Calculated properties

r2SCAN+rVV10 predicts that the band of the Si-O stretch of OH bonded to Si (mixed with the motion of the slab's own bonds; bend of OH bonded to Si; the higher in wavenumber of 2 such; 2 modes per cell) at the reacting site after the step O-HfBr3* + H2O → O-HfBr2(OH)* + HBr (earlier: HfBr4 binds at O-H and loses Br as HBr) on α-cristobalite SiO2(101) with a single-silanol density of 4.9 nm⁻² (cell area 1.6 nm²) (remark: such values missed their lab check in r2SCAN+rVV10; the product may have lower forms) has an intensity-weighted mean harmonic frequency of 951 1/cm and a harmonic frequency ω of the deuterated analog (D for H) of 926 1/cm.